Relaxed structures from a DFT study of interstitial F at the C core of the basal 90° Shockley partial in SiC (P63mc)

They can include metastable forms and reference structures, such as a clean host or a free molecule. Learned potentials proposed many of the starting structures, and made any amorphous part.

The defect in the dipole's cell (C448FSi448, charge -1), relaxed in r2SCAN:
897
Lattice="19.5527 -20.1928 -1.5565 17.7566 20.1928 1.5522 0 0 12.3107" pbc="T T T"
Si 8.985 -2.39 -0.173
C 8.897 -5.514 -0.055
C 17.569 -17.963 -0.021
Si 19.362 -17.343 -0.019
C 19.451 -15.446 -0.019
Si 15.938 -14.797 -0.018
Si 21.244 -14.816 -0.021
C 15.969 -12.905 -0.016
C 21.28 -12.913 -0.018
Si 14.206 -12.278 -0.014
Si 19.512 -12.286 -0.017
Si 24.852 -12.31 -0.026
C 14.205 -10.404 -0.012
C 19.52 -10.392 -0.014
C 24.866 -10.394 -0.018
Si 12.431 -9.795 -0.012
Si 17.743 -9.765 -0.012
Si 23.085 -9.754 -0.016
Si 28.432 -9.761 -0.018
C 12.415 -7.923 -0.014
C 17.722 -7.872 -0.008
C 23.077 -7.841 -0.011
C 28.443 -7.83 -0.011
Si 8.887 -7.36 -0.029
Si 14.174 -7.286 -0.008
Si 19.491 -7.24 -0.009
Si 24.859 -7.197 -0.01
Si 30.235 -7.206 -0.019
C 14.135 -5.41 -0.003
C 19.438 -5.35 -0.005
C 24.83 -5.284 -0.004
C 30.261 -5.288 -0.023
Si 10.651 -4.893 -0.01
Si 5.416 -4.798 -0.01
Si 15.878 -4.75 -0.002
Si 21.203 -4.705 -0.008
Si 32.082 -4.689 -0.014
Si 26.619 -4.618 0.03
C 10.665 -3.063 0.004
C 5.506 -2.893 0.008
C 15.78 -2.859 0.007
C 21.088 -2.81 -0.009
C 32.163 -2.784 -0.021
Si 13.994 -2.256 0.011
Si 3.786 -2.227 0.004
Si 19.268 -2.197 -0.002
Si 24.642 -2.115 0.012
Si 30.375 -2.108 -0.032
C 13.789 -0.369 0.037
C 3.954 -0.346 0.024
C 19.058 -0.312 0.002
C 36.006 -0.303 -0.014
C 26.564 -2.683 0.09
Si 11.991 0.224 0.084
Si 27.168 0.537 0.37
F 7.111 0.088 0.839
Si 9.418 0.185 1.242
C 8.117 -3.049 1.394
Si 25.078 0.535 1.404
C 8.973 2.078 1.43
C 20.226 -17.977 1.52
Si 22.036 -17.356 1.519
C 22.115 -15.46 1.518
C 16.802 -15.431 1.52
Si 18.582 -14.807 1.517
Si 23.916 -14.846 1.508
C 13.325 -12.885 1.526
C 18.621 -12.91 1.52
C 23.951 -12.932 1.516
Si 16.856 -12.282 1.522
Si 22.177 -12.292 1.519
C 11.55 -10.415 1.529
C 16.86 -10.398 1.526
C 22.191 -10.389 1.523
C 27.54 -10.407 1.52
Si 9.774 -9.812 1.527
Si 15.085 -9.779 1.528
Si 20.409 -9.76 1.525
Si 25.761 -9.753 1.521
C 9.768 -7.949 1.518
C 15.065 -7.896 1.53
C 20.392 -7.859 1.529
C 25.763 -7.829 1.527
Si 11.534 -7.334 1.53
Si 16.826 -7.257 1.531
Si 22.168 -7.224 1.528
Si 27.55 -7.187 1.532
C 6.266 -5.454 1.525
C 11.518 -5.476 1.536
C 16.775 -5.372 1.536
C 22.12 -5.329 1.532
C 27.557 -5.266 1.545
Si 8.048 -4.891 1.47
Si 13.249 -4.793 1.537
Si 18.529 -4.726 1.535
Si 23.893 -4.675 1.533
Si 29.385 -4.656 1.53
C 2.894 -2.87 1.541
C 18.416 -2.833 1.538
C 23.776 -2.78 1.536
C 29.454 -2.759 1.53
Si 11.41 -2.323 1.541
Si 16.613 -2.217 1.547
Si 21.94 -2.174 1.535
Si 33.118 -2.173 1.522
C 1.345 -0.314 1.541
C 21.693 -0.292 1.533
C 33.357 -0.281 1.495
Si 3.149 0.317 1.548
Si 19.894 0.328 1.544
Si 35.16 0.338 1.515
Si 29.924 0.394 1.521
C 3.344 2.205 1.526
C 19.724 2.221 1.545
Si 5.181 2.807 1.518
Si 10.748 2.752 1.524
Si 21.467 2.865 1.542
Si 31.855 2.893 1.538
C 5.242 4.708 1.528
C 10.686 4.658 1.532
C 16.067 4.711 1.545
C 21.395 4.749 1.547
C 31.918 4.779 1.539
Si 7.052 5.3 1.503
Si 12.465 5.313 1.542
Si 17.836 5.355 1.545
Si 28.424 5.456 1.546
C 7.077 7.23 1.525
C 12.443 7.226 1.542
C 17.798 7.25 1.545
C 23.118 7.282 1.549
C 28.424 7.32 1.542
Si 10.652 7.853 1.537
Si 16.011 7.869 1.544
Si 21.341 7.888 1.546
Si 26.65 7.913 1.549
C 10.658 9.774 1.541
C 16.007 9.764 1.544
C 21.329 9.765 1.544
C 26.644 9.773 1.542
Si 14.229 10.402 1.543
Si 19.559 10.398 1.544
Si 24.867 10.382 1.543
C 24.868 12.249 1.54
C 14.252 12.309 1.545
C 19.575 12.289 1.544
Si 16.042 12.931 1.545
Si 21.351 12.904 1.544
C 16.098 14.824 1.546
C 21.396 14.788 1.545
Si 17.895 15.454 1.547
C 18.007 17.348 1.55
Si 16.258 17.997 1.546
C 13.181 -2.903 1.551
Si 6.415 -2.41 1.571
Si 27.661 -2.093 1.605
C 11.172 -0.435 1.611
C 16.395 -0.332 1.565
Si 14.571 0.282 1.593
C 14.382 2.176 1.557
C 30.079 2.287 1.555
C 24.908 2.386 1.552
Si 16.152 2.82 1.551
Si 26.66 2.99 1.601
C 26.663 4.845 1.573
Si 23.145 5.403 1.552
C 28.153 -0.24 1.735
C 6.965 -0.648 2.095
C 8.407 -0.61 2.65
C 8.89 -5.492 3.037
Si 8.873 -2.417 2.961
Si 24.683 -2.119 3.044
C 24.409 -0.237 3.002
C 30.817 -0.249 3.011
Si 32.561 0.361 3.046
C 6.073 2.129 3.047
Si 7.946 2.712 2.971
C 7.955 4.638 3.026
C 17.568 -17.962 3.055
Si 19.364 -17.338 3.055
C 19.447 -15.444 3.056
Si 15.947 -14.782 3.06
Si 21.238 -14.821 3.053
C 15.975 -12.897 3.062
C 21.279 -12.915 3.056
Si 14.208 -12.28 3.066
Si 19.51 -12.286 3.06
Si 24.853 -12.309 3.051
C 14.207 -10.407 3.067
C 19.519 -10.393 3.064
C 24.868 -10.393 3.059
Si 12.433 -9.8 3.067
Si 17.742 -9.767 3.066
Si 23.085 -9.753 3.062
Si 28.432 -9.76 3.062
C 12.421 -7.933 3.066
C 17.721 -7.874 3.07
C 23.077 -7.841 3.066
C 28.443 -7.829 3.072
Si 8.887 -7.349 3.055
Si 14.176 -7.288 3.068
Si 19.49 -7.241 3.069
Si 24.86 -7.198 3.066
Si 30.235 -7.206 3.073
C 14.138 -5.411 3.072
C 19.436 -5.351 3.073
C 24.832 -5.287 3.068
C 30.263 -5.288 3.082
Si 10.638 -4.855 3.064
Si 5.416 -4.825 3.08
Si 15.878 -4.748 3.076
Si 21.201 -4.707 3.071
Si 32.089 -4.697 3.071
Si 26.622 -4.62 3.074
C 10.621 -2.974 3.08
C 5.508 -2.949 3.101
C 15.777 -2.855 3.085
C 21.082 -2.815 3.072
C 32.182 -2.802 3.074
C 26.572 -2.687 3.077
Si 13.986 -2.252 3.097
Si 3.798 -2.244 3.076
Si 19.265 -2.199 3.078
Si 30.413 -2.112 3.066
C 4 -0.346 3.086
C 19.047 -0.315 3.077
C 35.998 -0.301 3.066
Si 0.502 0.325 3.078
Si 17.248 0.311 3.092
Si 22.553 0.36 3.051
C 11.665 2.115 3.098
C 17.071 2.204 3.087
C 22.353 2.247 3.083
C 32.704 2.255 3.071
C 27.523 2.376 3.147
Si 13.451 2.779 3.098
Si 18.824 2.843 3.082
Si 24.069 2.929 3.102
Si 34.48 2.872 3.068
Si 29.273 2.997 3.09
C 13.377 4.679 3.084
C 18.74 4.73 3.083
C 24.029 4.8 3.102
C 29.297 4.849 3.08
Si 9.756 5.276 3.066
Si 15.155 5.334 3.085
Si 20.499 5.374 3.084
Si 25.781 5.443 3.107
Si 31.068 5.434 3.078
C 9.758 7.208 3.075
C 15.122 7.238 3.083
C 20.462 7.262 3.084
C 25.768 7.309 3.092
Si 7.976 7.861 3.066
Si 13.331 7.859 3.082
Si 18.682 7.879 3.083
Si 23.993 7.903 3.088
Si 29.31 7.915 3.082
C 13.332 9.767 3.083
C 18.673 9.765 3.083
C 23.983 9.768 3.083
Si 11.553 10.419 3.08
Si 16.899 10.4 3.083
Si 22.212 10.391 3.083
C 11.569 12.344 3.083
C 16.92 12.298 3.083
C 22.22 12.271 3.082
Si 18.702 12.92 3.084
Si 23.994 12.869 3.078
Si 13.367 12.951 3.082
C 18.757 14.808 3.085
C 13.413 14.851 3.082
Si 20.543 15.431 3.087
Si 15.224 15.468 3.084
C 15.328 17.366 3.083
Si 18.916 17.985 3.089
C 13.706 -0.37 3.153
Si 11.825 0.213 3.205
Si 5.78 0.266 3.222
Si 27.873 0.564 3.441
Si 8.384 0.205 4.382
C 8.075 -3.027 4.53
Si 29.967 0.539 4.468
C 8.802 2.08 4.519
C 20.222 -17.975 4.59
Si 22.031 -17.353 4.593
C 22.113 -15.456 4.588
C 16.799 -15.433 4.597
Si 18.58 -14.807 4.596
Si 23.915 -14.842 4.585
C 13.322 -12.892 4.605
C 18.619 -12.91 4.598
C 23.95 -12.929 4.587
Si 16.856 -12.281 4.602
Si 22.176 -12.29 4.593
C 11.551 -10.415 4.606
C 16.859 -10.397 4.605
C 22.191 -10.388 4.599
C 27.539 -10.407 4.597
Si 9.775 -9.815 4.603
Si 15.085 -9.777 4.606
Si 20.409 -9.759 4.603
Si 25.761 -9.751 4.599
C 9.77 -7.954 4.593
C 15.064 -7.893 4.609
C 20.393 -7.857 4.607
C 25.762 -7.826 4.605
Si 11.534 -7.333 4.599
Si 16.825 -7.257 4.609
Si 22.171 -7.221 4.606
Si 27.545 -7.178 4.611
C 6.263 -5.471 4.61
C 11.518 -5.473 4.599
C 16.775 -5.372 4.614
C 22.126 -5.323 4.609
C 27.535 -5.242 4.624
Si 8.029 -4.883 4.577
Si 13.256 -4.804 4.614
Si 18.528 -4.726 4.613
Si 23.904 -4.668 4.606
Si 29.339 -4.605 4.607
C 2.897 -2.863 4.616
C 13.197 -2.924 4.629
C 18.415 -2.834 4.617
C 23.81 -2.765 4.599
C 29.336 -2.631 4.602
Si 6.394 -2.303 4.64
Si 16.616 -2.218 4.624
Si 21.951 -2.172 4.604
Si 33.128 -2.174 4.603
C 1.363 -0.315 4.624
C 16.41 -0.332 4.631
C 21.693 -0.292 4.582
C 33.356 -0.282 4.599
Si 3.187 0.303 4.65
Si 19.892 0.328 4.605
Si 35.156 0.339 4.606
Si 25.118 0.387 4.6
C 3.363 2.193 4.616
C 14.4 2.178 4.631
C 19.719 2.22 4.62
C 24.955 2.284 4.633
C 30.135 2.39 4.618
Si 10.684 2.683 4.61
Si 5.199 2.783 4.614
Si 16.161 2.824 4.626
Si 21.461 2.865 4.619
Si 31.886 2.936 4.611
C 10.656 4.619 4.614
C 5.253 4.691 4.603
C 16.072 4.714 4.623
C 21.392 4.75 4.623
C 26.66 4.832 4.649
C 31.937 4.808 4.614
Si 7.062 5.292 4.585
Si 12.45 5.293 4.62
Si 17.839 5.356 4.622
Si 23.139 5.416 4.628
Si 28.424 5.445 4.63
C 7.079 7.224 4.602
C 12.436 7.215 4.619
C 17.799 7.251 4.622
C 23.114 7.289 4.626
C 28.425 7.313 4.623
Si 10.65 7.853 4.615
Si 16.013 7.87 4.621
Si 21.339 7.89 4.623
Si 26.651 7.911 4.628
C 10.658 9.773 4.617
C 16.007 9.765 4.621
C 21.328 9.766 4.622
C 26.644 9.77 4.62
Si 14.229 10.404 4.62
Si 19.557 10.397 4.622
Si 24.869 10.382 4.621
C 14.252 12.312 4.621
C 19.573 12.286 4.622
C 24.87 12.251 4.617
Si 16.042 12.931 4.622
Si 21.348 12.898 4.622
C 16.097 14.825 4.622
C 21.393 14.777 4.624
Si 17.894 15.454 4.623
C 18.005 17.35 4.626
Si 16.254 17.997 4.623
Si 11.431 -2.377 4.651
Si 27.38 -2.064 4.672
C 6.617 -0.404 4.738
Si 14.599 0.285 4.651
Si 26.666 2.972 4.675
C 26.892 -0.233 4.798
C 11.035 -0.548 4.862
C 9.505 -0.565 5.584
Si 8.985 -2.394 6.006
C 17.565 -17.963 6.127
Si 19.356 -17.341 6.126
C 19.448 -15.444 6.131
Si 15.938 -14.797 6.138
Si 21.239 -14.812 6.127
C 15.969 -12.906 6.14
C 21.278 -12.909 6.13
Si 14.206 -12.278 6.142
Si 19.51 -12.284 6.136
Si 24.85 -12.304 6.128
C 14.206 -10.405 6.144
C 19.519 -10.391 6.141
C 24.866 -10.39 6.136
Si 12.431 -9.796 6.146
Si 17.743 -9.765 6.143
Si 23.084 -9.752 6.139
Si 28.432 -9.76 6.137
C 12.416 -7.924 6.145
C 17.721 -7.872 6.147
C 23.076 -7.84 6.144
C 28.443 -7.829 6.144
Si 8.887 -7.362 6.131
Si 14.174 -7.287 6.149
Si 19.491 -7.24 6.147
Si 24.859 -7.196 6.145
Si 30.235 -7.206 6.136
C 8.897 -5.516 6.109
C 19.438 -5.349 6.15
C 30.261 -5.288 6.132
Si 5.411 -4.814 6.145
Si 21.203 -4.705 6.148
Si 32.082 -4.689 6.141
C 21.088 -2.81 6.146
C 32.162 -2.784 6.134
Si 30.374 -2.108 6.123
C 24.232 -0.261 6.104
C 36.006 -0.303 6.136
C 30.637 -0.217 6.074
Si 22.489 0.351 6.131
Si 32.492 0.371 6.117
C 32.69 2.256 6.147
Si 7.949 2.724 6.102
Si 34.474 2.869 6.147
C 7.957 4.648 6.126
Si 9.756 5.282 6.147
Si 7.975 7.863 6.145
C 14.136 -5.41 6.156
C 24.83 -5.283 6.151
Si 10.651 -4.897 6.151
Si 15.879 -4.75 6.156
Si 26.619 -4.617 6.185
C 10.665 -3.067 6.167
C 5.493 -2.931 6.152
C 15.782 -2.859 6.165
C 26.564 -2.683 6.245
Si 13.998 -2.256 6.172
Si 3.792 -2.234 6.166
Si 19.268 -2.197 6.154
Si 24.642 -2.115 6.167
C 13.793 -0.369 6.195
C 4.052 -0.342 6.211
C 19.058 -0.312 6.157
Si 11.997 0.225 6.247
Si 0.495 0.327 6.151
Si 17.243 0.311 6.173
C 6.093 2.146 6.166
C 11.693 2.118 6.152
C 17.068 2.203 6.168
C 22.344 2.246 6.154
C 27.511 2.353 6.226
Si 13.465 2.793 6.16
Si 18.824 2.841 6.163
Si 24.063 2.933 6.155
Si 29.265 2.945 6.173
C 13.382 4.687 6.16
C 18.74 4.729 6.162
C 24.026 4.802 6.16
C 29.291 4.818 6.167
Si 15.158 5.337 6.16
Si 20.499 5.372 6.162
Si 25.781 5.441 6.181
Si 31.062 5.423 6.156
C 9.758 7.212 6.152
C 15.124 7.24 6.159
C 20.463 7.261 6.162
C 25.768 7.307 6.169
Si 13.333 7.858 6.157
Si 18.682 7.878 6.162
Si 23.993 7.901 6.165
Si 29.31 7.916 6.16
C 13.334 9.765 6.158
C 18.672 9.765 6.161
C 23.984 9.767 6.16
Si 11.555 10.414 6.157
Si 16.898 10.399 6.161
Si 22.211 10.388 6.161
C 11.575 12.333 6.161
C 16.92 12.298 6.161
C 22.219 12.266 6.16
Si 13.37 12.948 6.162
Si 18.701 12.92 6.161
Si 23.994 12.86 6.16
C 13.418 14.848 6.164
C 18.756 14.81 6.162
Si 20.543 15.433 6.164
Si 15.226 15.467 6.162
C 15.334 17.364 6.163
Si 18.917 17.983 6.167
Si 5.937 0.248 6.303
Si 27.168 0.537 6.525
Si 9.42 0.201 7.388
C 8.072 -3.037 7.538
Si 8.031 -4.883 7.626
C 33.353 -0.281 7.646
Si 25.078 0.535 7.56
C 8.973 2.094 7.576
C 20.203 -17.977 7.661
Si 22 -17.331 7.668
C 16.803 -15.432 7.675
C 22.109 -15.44 7.659
Si 18.584 -14.808 7.672
Si 23.911 -14.832 7.66
C 13.325 -12.885 7.682
C 18.622 -12.91 7.675
C 23.948 -12.92 7.664
Si 16.857 -12.282 7.678
Si 22.176 -12.289 7.672
C 11.55 -10.416 7.685
C 16.86 -10.398 7.681
C 22.189 -10.386 7.678
C 27.54 -10.404 7.675
Si 9.774 -9.813 7.684
Si 15.086 -9.779 7.684
Si 20.408 -9.759 7.681
Si 25.76 -9.752 7.677
C 9.768 -7.95 7.675
C 15.066 -7.896 7.686
C 20.391 -7.858 7.685
C 25.763 -7.828 7.682
Si 11.533 -7.331 7.689
Si 16.826 -7.257 7.687
Si 22.168 -7.224 7.684
Si 27.549 -7.187 7.688
C 6.259 -5.462 7.68
C 11.515 -5.471 7.697
C 16.776 -5.372 7.692
C 22.12 -5.328 7.687
C 27.557 -5.266 7.7
Si 13.247 -4.791 7.694
Si 18.53 -4.726 7.69
Si 23.893 -4.675 7.689
Si 29.385 -4.656 7.686
C 2.884 -2.879 7.689
C 13.177 -2.901 7.709
C 18.417 -2.833 7.694
C 23.776 -2.78 7.691
C 29.454 -2.759 7.685
Si 6.375 -2.346 7.695
Si 11.405 -2.314 7.701
Si 16.615 -2.217 7.704
Si 21.94 -2.174 7.69
Si 33.116 -2.173 7.676
C 1.331 -0.315 7.687
C 16.397 -0.332 7.721
C 21.693 -0.292 7.688
Si 3.135 0.31 7.7
Si 14.574 0.284 7.75
Si 19.894 0.329 7.699
Si 35.154 0.338 7.666
Si 29.924 0.394 7.676
C 3.339 2.207 7.691
C 14.383 2.177 7.714
C 19.724 2.221 7.701
C 30.079 2.287 7.71
C 24.908 2.386 7.707
Si 5.181 2.817 7.678
Si 10.75 2.756 7.679
Si 16.153 2.821 7.707
Si 21.467 2.865 7.697
Si 31.855 2.893 7.693
C 5.241 4.715 7.675
C 10.688 4.661 7.69
C 16.068 4.712 7.701
C 21.395 4.749 7.702
C 26.663 4.845 7.729
C 31.918 4.778 7.694
Si 7.051 5.308 7.664
Si 12.466 5.314 7.698
Si 17.836 5.355 7.7
Si 23.145 5.403 7.708
Si 28.425 5.455 7.702
C 7.076 7.235 7.679
C 12.444 7.227 7.697
C 17.798 7.25 7.7
C 23.118 7.281 7.704
C 28.425 7.319 7.698
Si 10.653 7.854 7.694
Si 16.012 7.869 7.699
Si 21.341 7.887 7.702
Si 26.65 7.912 7.705
C 10.658 9.774 7.695
C 16.007 9.764 7.699
C 21.329 9.764 7.7
C 26.644 9.771 7.698
Si 14.229 10.402 7.699
Si 19.558 10.396 7.7
Si 24.868 10.379 7.7
C 24.869 12.245 7.697
C 14.252 12.309 7.7
C 19.573 12.286 7.7
Si 16.041 12.93 7.7
Si 21.349 12.898 7.699
C 16.097 14.823 7.701
C 21.392 14.777 7.699
Si 17.893 15.452 7.702
C 18.004 17.346 7.702
Si 16.256 17.996 7.699
Si 27.661 -2.093 7.761
C 11.173 -0.425 7.774
Si 26.66 2.99 7.757
C 6.743 -0.513 7.906
C 28.153 -0.24 7.89
C 8.279 -0.53 8.63
Si 8.809 -2.357 9.076
Si 7.928 2.729 9.119
C 17.566 -17.964 9.211
Si 19.364 -17.34 9.21
C 19.448 -15.445 9.212
Si 15.95 -14.784 9.216
Si 21.241 -14.821 9.208
C 15.976 -12.898 9.218
C 21.28 -12.913 9.212
Si 14.209 -12.28 9.222
Si 19.512 -12.287 9.215
Si 24.852 -12.308 9.206
C 14.207 -10.407 9.223
C 19.519 -10.393 9.219
C 24.866 -10.391 9.215
Si 12.434 -9.799 9.223
Si 17.742 -9.767 9.221
Si 23.084 -9.753 9.217
Si 28.432 -9.76 9.218
C 12.422 -7.932 9.222
C 17.721 -7.874 9.225
C 23.077 -7.841 9.222
C 28.442 -7.829 9.227
Si 8.885 -7.344 9.208
Si 14.176 -7.287 9.224
Si 19.49 -7.241 9.225
Si 24.859 -7.198 9.222
Si 30.235 -7.206 9.229
C 8.882 -5.487 9.186
C 14.138 -5.41 9.228
C 19.437 -5.351 9.229
C 24.833 -5.287 9.224
C 30.263 -5.288 9.237
Si 5.409 -4.813 9.225
Si 10.621 -4.835 9.216
Si 15.878 -4.748 9.232
Si 21.201 -4.707 9.227
Si 32.089 -4.697 9.227
Si 26.622 -4.62 9.23
C 5.492 -2.942 9.237
C 10.579 -2.942 9.226
C 15.777 -2.855 9.24
C 21.082 -2.815 9.228
C 32.182 -2.802 9.229
C 26.572 -2.687 9.232
Si 3.778 -2.241 9.225
Si 19.266 -2.199 9.233
Si 24.683 -2.119 9.2
Si 30.413 -2.112 9.222
C 3.939 -0.358 9.221
C 19.048 -0.315 9.232
C 35.984 -0.302 9.214
C 24.409 -0.237 9.157
C 30.817 -0.25 9.166
Si 0.483 0.326 9.226
Si 17.249 0.311 9.248
Si 22.553 0.36 9.206
Si 32.561 0.36 9.201
C 6.078 2.163 9.174
C 17.071 2.204 9.243
C 22.353 2.247 9.239
C 32.705 2.254 9.225
Si 18.824 2.844 9.238
Si 34.481 2.87 9.222
Si 29.274 2.997 9.246
C 7.956 4.653 9.182
C 13.377 4.681 9.239
C 18.74 4.73 9.239
C 29.298 4.849 9.236
Si 9.753 5.281 9.226
Si 15.155 5.334 9.241
Si 20.499 5.374 9.24
Si 31.069 5.434 9.234
C 9.759 7.212 9.23
C 15.122 7.238 9.239
C 20.462 7.262 9.24
C 25.768 7.308 9.248
Si 7.976 7.864 9.224
Si 13.331 7.859 9.238
Si 18.682 7.878 9.239
Si 23.993 7.902 9.243
Si 29.31 7.914 9.238
C 13.332 9.767 9.238
C 18.672 9.765 9.238
C 23.983 9.768 9.239
Si 11.552 10.419 9.236
Si 16.898 10.399 9.238
Si 22.211 10.39 9.239
C 11.569 12.344 9.238
C 16.919 12.296 9.239
C 22.218 12.268 9.238
Si 18.7 12.918 9.239
Si 23.991 12.866 9.235
Si 13.367 12.951 9.238
C 18.753 14.805 9.239
C 13.412 14.851 9.237
Si 20.538 15.427 9.238
Si 15.223 15.468 9.239
C 15.326 17.365 9.236
Si 18.91 17.982 9.241
Si 13.986 -2.249 9.252
C 13.709 -0.368 9.308
Si 5.721 0.283 9.293
C 11.662 2.119 9.253
C 27.523 2.376 9.302
Si 13.45 2.781 9.253
Si 24.069 2.929 9.257
C 24.029 4.8 9.257
Si 25.781 5.443 9.263
Si 11.828 0.219 9.364
Si 27.874 0.563 9.597
Si 8.325 0.21 10.452
Si 29.968 0.539 10.624
Si 22.007 -17.337 10.739
Si 23.918 -14.846 10.734
C 23.952 -12.929 10.746
C 9.769 -7.952 10.745
C 11.513 -5.464 10.746
Si 8.025 -4.87 10.722
C 8.062 -3.013 10.668
C 21.694 -0.292 10.737
C 8.781 2.083 10.662
Si 5.144 2.766 10.721
C 5.238 4.711 10.74
Si 7.051 5.295 10.737
C 20.211 -17.977 10.754
C 16.801 -15.434 10.754
C 22.113 -15.446 10.752
Si 18.584 -14.81 10.753
C 13.322 -12.892 10.76
C 18.622 -12.911 10.755
Si 16.857 -12.282 10.758
Si 22.178 -12.293 10.751
C 11.55 -10.415 10.761
C 16.86 -10.398 10.761
C 22.19 -10.389 10.756
C 27.539 -10.407 10.753
Si 9.774 -9.813 10.757
Si 15.086 -9.777 10.761
Si 20.41 -9.759 10.758
Si 25.76 -9.752 10.755
C 15.065 -7.894 10.764
C 20.394 -7.857 10.762
C 25.761 -7.826 10.761
Si 11.531 -7.327 10.751
Si 16.826 -7.257 10.764
Si 22.171 -7.221 10.761
Si 27.545 -7.178 10.767
C 6.259 -5.457 10.762
C 16.775 -5.372 10.769
C 22.127 -5.323 10.764
C 27.535 -5.242 10.779
Si 13.252 -4.801 10.766
Si 18.529 -4.726 10.768
Si 23.904 -4.668 10.762
Si 29.34 -4.605 10.762
C 2.891 -2.865 10.773
C 13.188 -2.922 10.778
C 18.415 -2.833 10.772
C 23.81 -2.765 10.755
C 29.337 -2.63 10.758
Si 11.42 -2.367 10.794
Si 6.38 -2.287 10.766
Si 16.616 -2.217 10.779
Si 21.951 -2.172 10.76
Si 33.128 -2.174 10.76
Si 27.38 -2.064 10.827
C 6.601 -0.443 10.751
C 1.329 -0.311 10.763
C 16.41 -0.332 10.787
C 33.356 -0.283 10.756
Si 14.6 0.286 10.807
Si 19.892 0.328 10.761
Si 35.156 0.338 10.763
Si 3.16 0.353 10.761
Si 25.118 0.387 10.756
C 14.399 2.179 10.787
C 19.719 2.22 10.776
C 3.283 2.25 10.755
C 24.956 2.284 10.789
C 30.137 2.389 10.774
Si 10.671 2.682 10.763
Si 16.16 2.824 10.782
Si 21.461 2.865 10.775
Si 31.889 2.935 10.768
Si 26.667 2.971 10.83
C 10.655 4.62 10.768
C 16.072 4.714 10.778
C 21.392 4.75 10.778
C 26.66 4.832 10.804
C 31.938 4.807 10.77
Si 12.448 5.293 10.775
Si 17.839 5.356 10.778
Si 23.139 5.416 10.784
Si 28.424 5.445 10.785
C 7.078 7.229 10.757
C 12.436 7.215 10.774
C 17.799 7.251 10.778
C 23.113 7.289 10.782
C 28.425 7.312 10.779
Si 10.651 7.855 10.77
Si 16.013 7.87 10.777
Si 21.338 7.89 10.779
Si 26.65 7.911 10.783
C 10.658 9.775 10.773
C 16.007 9.765 10.777
C 21.327 9.767 10.778
C 26.643 9.77 10.775
Si 14.229 10.404 10.776
Si 19.557 10.397 10.778
Si 24.868 10.383 10.777
C 14.252 12.311 10.777
C 19.572 12.286 10.778
C 24.868 12.253 10.774
Si 16.041 12.931 10.777
Si 21.347 12.9 10.777
C 16.096 14.824 10.778
C 21.389 14.777 10.777
Si 17.893 15.453 10.778
C 18.001 17.348 10.779
Si 16.251 17.997 10.777
C 11.027 -0.54 11.007
C 26.892 -0.233 10.953
C 9.485 -0.553 11.685
Si 5.52 0.534 11.811
C 30.639 -0.217 12.231
C 24.232 -0.261 12.26
Si 0.499 0.326 12.305
Si 17.243 0.311 12.328
Si 22.489 0.351 12.287
Si 32.495 0.371 12.274
C 11.687 2.117 12.307
C 17.068 2.203 12.323
C 22.344 2.246 12.309
C 6.067 2.252 12.293
C 32.693 2.256 12.305
Si 7.93 2.731 12.251
Si 13.46 2.792 12.315
Si 18.824 2.841 12.318
Si 24.063 2.933 12.311
Si 29.266 2.945 12.328
Si 34.478 2.867 12.305
C 7.959 4.652 12.276
C 13.381 4.687 12.315
C 18.74 4.729 12.317
C 24.026 4.802 12.315
C 29.291 4.818 12.322
Si 9.753 5.283 12.298
Si 15.157 5.337 12.315
Si 20.499 5.373 12.318
Si 25.781 5.441 12.336
Si 31.062 5.423 12.311
C 9.76 7.213 12.308
C 15.123 7.239 12.315
C 20.462 7.262 12.318
C 25.768 7.307 12.324
Si 7.975 7.862 12.299
Si 13.332 7.858 12.312
Si 18.682 7.878 12.317
Si 23.993 7.902 12.32
Si 29.31 7.916 12.315
C 13.334 9.765 12.313
C 18.672 9.765 12.317
C 23.983 9.768 12.316
Si 11.554 10.414 12.313
Si 16.898 10.4 12.316
Si 22.211 10.391 12.316
C 11.575 12.333 12.317
C 16.919 12.298 12.316
C 22.218 12.27 12.315
Si 13.37 12.948 12.318
Si 18.701 12.921 12.316
Si 23.992 12.87 12.314
C 13.418 14.848 12.32
C 18.755 14.809 12.317
Si 20.54 15.436 12.317
Si 15.226 15.467 12.318
C 15.334 17.364 12.319
Si 18.911 17.993 12.319
C 27.512 2.353 12.381
